Compound	Symmetry	System	Theory	Remark	Result
w-aluminum nitride	-	Sc dopant on an Al site adjacent to a Sc dopant on an Al site, most stable configuration of each charge state	DD-r2SCAN	not checked against measurements	lowest eigenvalue of the elastic dipole tensor in charge state 0 (positive for lattice expansion) 12.6 eV; P_2 (q = 0), elastic dipole tensor eigenvalue with P_1 ≤ P_2 ≤ P_3 (positive for expansion) 23.0 eV; elastic dipole tensor, max. principal value (q = 0, > 0 for expansion) 23.5 eV
quartz-type germanium oxide	-	vanadium interstitial, at the energy minimum of the migration path	DD-r2SCAN	a rival form or path lies close; the supercell may bias an open shell's anisotropy; not checked against measurements	lowest of the three principal elastic dipole components, charge +2, Fermi level pinned to the VBM (positive = lattice dilation) 0.2 eV; intermediate principal value of the force dipole tensor (elastic dipole, positive for dilation of the crystal) in the +2 charge state, E_F at the valence band top 1.9 eV; maximum eigenvalue of the elastic dipole tensor P_ij for q = +2 and E_F = E_VBM (positive = expansive) 6.0 eV
sapphire (aluminium oxide)	-	Hf dopant on an Al site adjacent to a F dopant on an O site, most stable configuration of each charge state	r2SCAN	the supercell may bias an open shell's anisotropy; not checked against measurements	lowest of the three principal elastic dipole components, charge +1, Fermi level pinned to the VBM (positive = lattice dilation) 11.6 eV; intermediate principal value of the force dipole tensor (elastic dipole, positive for dilation of the crystal) in the +1 charge state, E_F at the valence band top 18.0 eV; maximum eigenvalue of the elastic dipole tensor P_ij for q = +1 and E_F = E_VBM (positive = expansive) 35.6 eV
zirconium orthosilicate	I4₁/amd	O-site vacancy adjacent to an Y dopant on a Zr site, most stable configuration of each charge state	HSE06	not checked against measurements	lowest of the three principal elastic dipole components, charge -1, Fermi level pinned to the VBM (positive = lattice dilation) 2.9 eV; intermediate principal value of the force dipole tensor (elastic dipole, positive for dilation of the crystal) in the -1 charge state, E_F at the valence band top 7.3 eV; maximum eigenvalue of the elastic dipole tensor P_ij for q = -1 and E_F = E_VBM (positive = expansive) 8.1 eV
wurtzite BeO	P63mc	interstitial Ru, in the lowest form on its migration path	HSE06	a rival form or path lies close; the supercell may bias an open shell's anisotropy; not checked against measurements	lowest of the three principal elastic dipole components, charge +1, Fermi level pinned to the VBM (positive = lattice dilation) 20.3 eV; intermediate principal value of the force dipole tensor (elastic dipole, positive for dilation of the crystal) in the +1 charge state, E_F at the valence band top 25.9 eV; maximum eigenvalue of the elastic dipole tensor P_ij for q = +1 and E_F = E_VBM (positive = expansive) 48.5 eV
carbon	Fd3̄m	C interstitial adjacent to Al at a substitutional site, most stable configuration of each charge state	r2SCAN	the spin is unsure	lowest of the three principal elastic dipole components, charge -1, Fermi level pinned to the VBM (positive = lattice dilation) 39.2 eV; intermediate principal value of the force dipole tensor (elastic dipole, positive for dilation of the crystal) in the -1 charge state, E_F at the valence band top 45.5 eV; maximum eigenvalue of the elastic dipole tensor P_ij for q = -1 and E_F = E_VBM (positive = expansive) 92.3 eV
monoclinic HfO2	P21/c	Sc on Hf's site next to W on Hf's site, in its lowest form at each charge	DD-r2SCAN	the supercell may bias an open shell's anisotropy; not checked against measurements	lowest of the three principal elastic dipole components, charge -1, Fermi level pinned to the VBM (positive = lattice dilation) -5.9 eV; intermediate principal value of the force dipole tensor (elastic dipole, positive for dilation of the crystal) in the -1 charge state, E_F at the valence band top -3.7 eV; maximum eigenvalue of the elastic dipole tensor P_ij for q = -1 and E_F = E_VBM (positive = expansive) 1.3 eV
zinc-blende ZnSe	F-43m	In on Zn's site next to a vacancy of Se, in its lowest form at each charge	r2SCAN	not checked against measurements	lowest of the three principal elastic dipole components, charge -1, Fermi level pinned to the VBM (positive = lattice dilation) -9.5 eV; intermediate principal value of the force dipole tensor (elastic dipole, positive for dilation of the crystal) in the -1 charge state, E_F at the valence band top -8.5 eV; maximum eigenvalue of the elastic dipole tensor P_ij for q = -1 and E_F = E_VBM (positive = expansive) -1.4 eV
wurtzite GaN	P63mc	Sc on Ga's site next to a vacancy of N, in its lowest form at each charge	DD-r2SCAN	not checked against measurements	lowest eigenvalue of the elastic dipole tensor in charge state 0 (positive for lattice expansion) -1.7 eV; P_2 (q = 0), elastic dipole tensor eigenvalue with P_1 ≤ P_2 ≤ P_3 (positive for expansion) 2.6 eV; elastic dipole tensor, max. principal value (q = 0, > 0 for expansion) 8.4 eV
β-gallia	C2/m	Ca dopant on a Ga site adjacent to a Be dopant on a Ga site, most stable configuration of each charge state	r2SCAN	the pair may not be bound; not checked against measurements	lowest of the three principal elastic dipole components, charge -2, Fermi level pinned to the VBM (positive = lattice dilation) 4.1 eV; intermediate principal value of the force dipole tensor (elastic dipole, positive for dilation of the crystal) in the -2 charge state, E_F at the valence band top 7.4 eV; maximum eigenvalue of the elastic dipole tensor P_ij for q = -2 and E_F = E_VBM (positive = expansive) 8.3 eV
ordered Hf₀.₅Zr₀.₅O₂	Pc	W dopant on a Hf site adjacent to a La dopant on a Zr site, atomically ordered alloy, global-minimum geometry for each charge state q	r2SCAN	not checked against measurements	lowest of the three principal elastic dipole components, charge +1, Fermi level pinned to the VBM (positive = lattice dilation) 8.7 eV; intermediate principal value of the force dipole tensor (elastic dipole, positive for dilation of the crystal) in the +1 charge state, E_F at the valence band top 12.0 eV; maximum eigenvalue of the elastic dipole tensor P_ij for q = +1 and E_F = E_VBM (positive = expansive) 18.9 eV
disilicon dinitride oxide	Cmc2₁	antisite O on the N sublattice adjacent to antisite N on the O sublattice, most stable configuration of each charge state	DD-r2SCAN	not checked against measurements	lowest eigenvalue of the elastic dipole tensor in charge state 0 (positive for lattice expansion) -3.4 eV; P_2 (q = 0), elastic dipole tensor eigenvalue with P_1 ≤ P_2 ≤ P_3 (positive for expansion) -2.8 eV; elastic dipole tensor, max. principal value (q = 0, > 0 for expansion) 6.2 eV
4H-SiC	P63mc	Ga on Si's site next to interstitial O, in its lowest form at each charge	DD-r2SCAN	the pair may not be bound; not checked against measurements	lowest of the three principal elastic dipole components, charge -1, Fermi level pinned to the VBM (positive = lattice dilation) 12.3 eV; intermediate principal value of the force dipole tensor (elastic dipole, positive for dilation of the crystal) in the -1 charge state, E_F at the valence band top 13.2 eV; maximum eigenvalue of the elastic dipole tensor P_ij for q = -1 and E_F = E_VBM (positive = expansive) 38.6 eV
α-quartz silicon dioxide	P3₂21	Ge dopant on a Si site adjacent to a F dopant on an O site, most stable configuration of each charge state	HSE06	not checked against measurements	lowest of the three principal elastic dipole components, charge +1, Fermi level pinned to the VBM (positive = lattice dilation) -1.4 eV; intermediate principal value of the force dipole tensor (elastic dipole, positive for dilation of the crystal) in the +1 charge state, E_F at the valence band top -0.5 eV; maximum eigenvalue of the elastic dipole tensor P_ij for q = +1 and E_F = E_VBM (positive = expansive) 0.8 eV
monoclinic zirconium oxide	P2₁/c	Zr-site vacancy adjacent to a Ta dopant on a Zr site, most stable configuration of each charge state	DD-r2SCAN	not checked against measurements	lowest of the three principal elastic dipole components, charge -3, Fermi level pinned to the VBM (positive = lattice dilation) -2.2 eV; intermediate principal value of the force dipole tensor (elastic dipole, positive for dilation of the crystal) in the -3 charge state, E_F at the valence band top -0.3 eV; maximum eigenvalue of the elastic dipole tensor P_ij for q = -3 and E_F = E_VBM (positive = expansive) 13.1 eV
rhombohedral LaAlO3	R-3c	Cl on O's site next to a vacancy of O, in the lowest form on its migration path	r2SCAN	rough, as the host's stress is far from linear; the pair may not be bound; a rival form or path lies close; not checked against measurements	lowest of the three principal elastic dipole components, charge +3, Fermi level pinned to the VBM (positive = lattice dilation) 16.8 eV; intermediate principal value of the force dipole tensor (elastic dipole, positive for dilation of the crystal) in the +3 charge state, E_F at the valence band top 18.4 eV; maximum eigenvalue of the elastic dipole tensor P_ij for q = +3 and E_F = E_VBM (positive = expansive) 27.1 eV
cubic boron arsenide	-	Sn interstitial, at the energy minimum of the migration path	PBEsol	not checked against measurements	lowest eigenvalue of the elastic dipole tensor in charge state 0 (positive for lattice expansion) 22.0 eV; P_2 (q = 0), elastic dipole tensor eigenvalue with P_1 ≤ P_2 ≤ P_3 (positive for expansion) 30.6 eV; elastic dipole tensor, max. principal value (q = 0, > 0 for expansion) 46.7 eV
zinc-blende ZnS	-	Zn-site vacancy adjacent to a Na dopant on a Zn site, most stable configuration of each charge state	DD-r2SCAN	the pair may not be bound; not checked against measurements	lowest of the three principal elastic dipole components, charge -3, Fermi level pinned to the VBM (positive = lattice dilation) 1.6 eV; intermediate principal value of the force dipole tensor (elastic dipole, positive for dilation of the crystal) in the -3 charge state, E_F at the valence band top 2.7 eV; maximum eigenvalue of the elastic dipole tensor P_ij for q = -3 and E_F = E_VBM (positive = expansive) 3.5 eV
cubic yttrium(III) oxide	-	Si dopant on an Y site adjacent to a F dopant on an O site, most stable configuration of each charge state	DD-r2SCAN	the supercell may bias an open shell's anisotropy; not checked against measurements	lowest of the three principal elastic dipole components, charge -1, Fermi level pinned to the VBM (positive = lattice dilation) -0.8 eV; intermediate principal value of the force dipole tensor (elastic dipole, positive for dilation of the crystal) in the -1 charge state, E_F at the valence band top 6.4 eV; maximum eigenvalue of the elastic dipole tensor P_ij for q = -1 and E_F = E_VBM (positive = expansive) 11.1 eV
wurtzite ZnO	P63mc	interstitial Pd, in the lowest form on its migration path	r2SCAN	a rival form or path lies close; the supercell may bias an open shell's anisotropy; not checked against measurements	lowest of the three principal elastic dipole components, charge +1, Fermi level pinned to the VBM (positive = lattice dilation) 16.4 eV; intermediate principal value of the force dipole tensor (elastic dipole, positive for dilation of the crystal) in the +1 charge state, E_F at the valence band top 17.0 eV; maximum eigenvalue of the elastic dipole tensor P_ij for q = +1 and E_F = E_VBM (positive = expansive) 20.3 eV
rock-salt zirconium mononitride	Fm3̄m	Zr-site vacancy adjacent to a Pd dopant on a Zr site, at the energy minimum of the migration path	PBEsol	a rival form or path lies close; not checked against measurements	minimum principal component of the elastic dipole tensor (positive = expansive) -3.1 eV; intermediate principal elastic dipole component (sign convention: positive = expansive) 2.3 eV; elastic dipole tensor, max. principal value (> 0 for expansion) 2.3 eV
hexagonal lanthanum(III) oxide	-	Zr dopant on a La site adjacent to an Al dopant on a La site, most stable configuration of each charge state	r2SCAN	not checked against measurements	lowest of the three principal elastic dipole components, charge -1, Fermi level pinned to the VBM (positive = lattice dilation) -14.2 eV; intermediate principal value of the force dipole tensor (elastic dipole, positive for dilation of the crystal) in the -1 charge state, E_F at the valence band top -8.2 eV; maximum eigenvalue of the elastic dipole tensor P_ij for q = -1 and E_F = E_VBM (positive = expansive) -2.3 eV
silicon-I	-	Te at a substitutional site adjacent to Al at a substitutional site, most stable configuration of each charge state	HSE06	-	lowest of the three principal elastic dipole components, charge +1, Fermi level pinned to the VBM (positive = lattice dilation) 9.6 eV; intermediate principal value of the force dipole tensor (elastic dipole, positive for dilation of the crystal) in the +1 charge state, E_F at the valence band top 11.1 eV; maximum eigenvalue of the elastic dipole tensor P_ij for q = +1 and E_F = E_VBM (positive = expansive) 11.1 eV
3C-gallium(III) phosphide	-	P-site vacancy adjacent to an As dopant on a P site, at the energy minimum of the migration path	r2SCAN	not checked against measurements	lowest of the three principal elastic dipole components, charge +1, Fermi level pinned to the VBM (positive = lattice dilation) -7.1 eV; intermediate principal value of the force dipole tensor (elastic dipole, positive for dilation of the crystal) in the +1 charge state, E_F at the valence band top 1.4 eV; maximum eigenvalue of the elastic dipole tensor P_ij for q = +1 and E_F = E_VBM (positive = expansive) 2.9 eV